Calculated properties

HoOCl (holmium oxide chloride) [P4/nmm, #129] | r2SCAN | minimum holmium–oxygen bond distance d_min 2.22 Å | minimum holmium–chlorine bond distance d_min 3.04 Å
Zr4C3 [C2/m] | r2SCAN | minimum zirconium–carbon bond distance d_min 2.26 Å
ScZrN (scandium zirconium nitride) [P-6m2, #187] | r2SCAN | minimum scandium–nitrogen bond distance d_min 2.17 Å | minimum zirconium–nitrogen bond distance d_min 2.32 Å | minimum Zr–Zr interatomic distance 3.19 Å
AuF2 (gold(II) fluoride) [Immm, #71] | r²SCAN+rVV10 | minimum gold–fluorine bond distance d_min 2.12 Å
spinel AgInCr4S8 | r2SCAN | minimum chromium–sulfur bond distance d_min 2.38 Å | minimum silver–sulfur bond distance d_min 2.47 Å | minimum indium–sulfur bond distance d_min 2.47 Å
TlGaCl4 (thallium(I) tetrachlorogallate) [Pnma, #62] | r²SCAN+rVV10 | minimum gallium–chlorine bond distance d_min 2.17 Å | minimum thallium–chlorine bond distance d_min 3.25 Å
SrAl2Te4 [P4/nbm] | r²SCAN+rVV10 | minimum aluminum–tellurium bond distance d_min 2.63 Å | minimum strontium–tellurium bond distance d_min 3.49 Å
Mg2Ga2Se5 (magnesium gallium selenide) [P-3m1, #164] | r²SCAN+rVV10 | minimum gallium–selenium bond distance d_min 2.31 Å | minimum magnesium–selenium bond distance d_min 2.64 Å
perovskite calcium hafnium sulfide | r2SCAN | minimum hafnium–sulfur bond distance d_min 2.53 Å | minimum calcium–sulfur bond distance d_min 2.81 Å
T′-Pr2CuO4 [I4/mmm] | r2SCAN | minimum copper–oxygen bond distance d_min 1.99 Å | minimum praseodymium–oxygen bond distance d_min 2.35 Å
Y2Te4O11 [C2/c, #15] | r2SCAN | minimum tellurium–oxygen bond distance d_min 1.84 Å | minimum yttrium–oxygen bond distance d_min 2.25 Å
Ag2ZnSnTe3S [Cm] | r²SCAN+rVV10 | minimum zinc–sulfur bond distance d_min 2.35 Å | minimum tin–sulfur bond distance d_min 2.48 Å | minimum silver–sulfur bond distance d_min 2.50 Å | minimum zinc–tellurium bond distance d_min 2.65 Å
Li4Be3(PO4)3Cl [P-43n] | r2SCAN | minimum phosphorus–oxygen bond distance d_min 1.54 Å | minimum beryllium–oxygen bond distance d_min 1.62 Å | minimum lithium–oxygen bond distance d_min 1.97 Å | minimum lithium–chlorine bond distance d_min 2.42 Å
Na2Cu2Si4O11·2H2O [P-1, #2] | r2SCAN | minimum hydrogen–oxygen bond distance d_min 0.96 Å | minimum silicon–oxygen bond distance d_min 1.59 Å | minimum copper–oxygen bond distance d_min 1.92 Å | minimum sodium–oxygen bond distance d_min 2.31 Å
4H-Ba0.5Sr0.5MnO3 | r²SCAN+U | minimum manganese–oxygen bond distance d_min 1.90 Å | minimum barium–oxygen bond distance d_min 2.78 Å | minimum strontium–oxygen bond distance d_min 2.79 Å
MgCd2S3 [Cmc21] | r2SCAN | minimum magnesium–sulfur bond distance d_min 2.44 Å | minimum cadmium–sulfur bond distance d_min 2.54 Å
V4O7F5 [P1, #1] | r²SCAN+U | minimum vanadium–oxygen bond distance d_min 1.60 Å | minimum vanadium–fluorine bond distance d_min 1.86 Å
Ba2Sb2O7 [Imma, #74] | r2SCAN | minimum antimony–oxygen bond distance d_min 1.90 Å | minimum barium–oxygen bond distance d_min 2.52 Å
Tb(SeO3)Cl [Pnma, #62] | r2SCAN | minimum selenium–oxygen bond distance d_min 1.67 Å | minimum terbium–oxygen bond distance d_min 2.22 Å | minimum terbium–chlorine bond distance d_min 2.74 Å
Ba3Mo2O9 (barium molybdenum oxide) [R-3c, #167] | r2SCAN | minimum molybdenum–oxygen bond distance d_min 1.80 Å | minimum barium–oxygen bond distance d_min 2.80 Å
Mg2Nb2O7 (magnesium niobium oxide) [C2/m, #12] | r2SCAN | minimum niobium–oxygen bond distance d_min 1.83 Å | minimum magnesium–oxygen bond distance d_min 2.02 Å
MnB2O4 [P21/c, #14] | r²SCAN+U | minimum boron–oxygen bond distance d_min 1.45 Å | minimum manganese–oxygen bond distance d_min 2.09 Å
Al2TeS2 [I41md] | r²SCAN+rVV10 | minimum aluminum–sulfur bond distance d_min 2.27 Å | minimum aluminum–tellurium bond distance d_min 2.56 Å
ordered AgGa0.5Al0.5O2 [P-3m1, #164] | r2SCAN | minimum aluminum–oxygen bond distance d_min 1.94 Å | minimum gallium–oxygen bond distance d_min 1.98 Å | minimum silver–oxygen bond distance d_min 2.10 Å
alpha-elemental boron [R-3m, #166] | r2SCAN | minimum B–B interatomic distance 1.67 Å
Lu2Ge2O7 (lutetium digermanate) [C2/m, #12] | r2SCAN | minimum germanium–oxygen bond distance d_min 1.74 Å | minimum lutetium–oxygen bond distance d_min 2.19 Å
MgSeO3 (magnesium selenite) [Pnma, #62] | r2SCAN | minimum selenium–oxygen bond distance d_min 1.72 Å | minimum magnesium–oxygen bond distance d_min 2.09 Å
Mo2Si4O7(PO4)4 [P-1, #2] | r²SCAN+U | minimum phosphorus–oxygen bond distance d_min 1.50 Å | minimum silicon–oxygen bond distance d_min 1.59 Å | minimum molybdenum–oxygen bond distance d_min 1.67 Å
Ba2DyBiO6 (barium dysprosium bismuth oxide) [Fm-3m, #225] | r2SCAN | minimum bismuth–oxygen bond distance d_min 2.09 Å | minimum dysprosium–oxygen bond distance d_min 2.21 Å | minimum barium–oxygen bond distance d_min 3.04 Å
PbSb2Te4 [R-3m] | r²SCAN+rVV10 | minimum antimony–tellurium bond distance d_min 3.01 Å | minimum lead–tellurium bond distance d_min 3.21 Å
LaSbF8 [P21/m, #11] | r2SCAN | minimum antimony–fluorine bond distance d_min 1.85 Å | minimum lanthanum–fluorine bond distance d_min 2.32 Å
Li4NbO4 (lithium niobium oxide) [I4/m, #87] | r2SCAN | minimum lithium–oxygen bond distance d_min 1.92 Å | minimum niobium–oxygen bond distance d_min 1.94 Å